tetragonal Ta4GaSi [P4/mcc], (112) slab | r2SCAN | E_ads(H) from r2SCAN: -1.16 eV | E_ads(N) from r2SCAN: -2.01 eV | difference in adsorption energies (H minus N) at the r²SCAN level: 0.84 eV
monoclinic Sr2Ir3O8 [C2/m], (110) slab, slab: large | r2SCAN | E_ads(H) from r2SCAN: -0.75 eV | CH3 adsorption energy using the regularized-restored SCAN (r²SCAN) functional: -0.08 eV | r²SCAN adsorption energy difference ΔE_H − ΔE_CH3: -0.66 eV
orthorhombic NbPdSi [Pnma], (210) slab | r2SCAN | E_ads(H) from r2SCAN: -0.63 eV | CO adsorption energy using the regularized-restored SCAN (r²SCAN) functional: -1.641 eV | r²SCAN adsorption energy difference ΔE_H − ΔE_CO: 1.01 eV
cubic Co3ZnN [Pm-3m], (100) slab | r2SCAN | E_ads(H) from r2SCAN: -0.58 eV | E_ads(S) from r2SCAN: -2.48 eV | difference in adsorption energies (H minus S) at the r²SCAN level: 1.90 eV
rhombohedral Ba12PtAu6 [R-3], (0001) slab | r2SCAN | E_ads(H) from r2SCAN: -0.44 eV
LaGdC4 [Cmmm], (100) surface | r2SCAN | E_ads(H) from r2SCAN: 0.38 eV
K3Ag2 [C2/c], (110) surface | r2SCAN | E_ads(H) from r2SCAN: -0.15 eV | CO adsorption energy using the regularized-restored SCAN (r²SCAN) functional: -0.58 eV | r²SCAN adsorption energy difference ΔE_H − ΔE_CO: 0.43 eV
NaCu2O2 [Pnma], (001) surface | r2SCAN | E_ads(H) from r2SCAN: 0.42 eV
1T-titanium diselenide, (0001) slab | r2SCAN | E_ads(H) from r2SCAN: 0.79 eV
hexagonal Ta2RhAl3 [P6_3/mmc], (10-10) slab | r2SCAN | E_ads(H) from r2SCAN: -0.95 eV | OH adsorption energy using the regularized-restored SCAN (r²SCAN) functional: -1.831 eV | r²SCAN adsorption energy difference ΔE_H − ΔE_OH: 0.88 eV
tetragonal RuPt3 [P4/mmm], (102) slab, slab: large | r2SCAN | E_ads(H) from r2SCAN: -0.57 eV | E_ads(S) from r2SCAN: -2.353 eV | difference in adsorption energies (H minus S) at the r²SCAN level: 1.78 eV
Cu3Au-type TiZn3, (111) slab | r2SCAN | E_ads(H) from r2SCAN: -0.43 eV | E_ads(S) from r2SCAN: -2.08 eV | difference in adsorption energies (H minus S) at the r²SCAN level: 1.65 eV
cubic PrEuPd4 [F-43m], (100) slab | r2SCAN | E_ads(H) from r2SCAN: -0.69 eV | CO adsorption energy using the regularized-restored SCAN (r²SCAN) functional: -2.132 eV | r²SCAN adsorption energy difference ΔE_H − ΔE_CO: 1.44 eV
orthorhombic diniobium carbide [Pnma], (011) slab | r2SCAN | E_ads(H) from r2SCAN: -1.29 eV | E_ads(S) from r2SCAN: -3.44 eV | difference in adsorption energies (H minus S) at the r²SCAN level: 2.15 eV
t-triiron boride [I-4], (110) slab | r2SCAN | E_ads(H) from r2SCAN: -0.49 eV | E_ads(S) from r2SCAN: -1.84 eV | difference in adsorption energies (H minus S) at the r²SCAN level: 1.35 eV
orthorhombic CaNiSn3 [Cmmm], (010) slab, slab: large | r2SCAN | E_ads(H) from r2SCAN: -0.17 eV